First-principles data

PBE+D3 run on GaNb4S8 in F-43m finished: Nb spin moment = 0.00 μ_B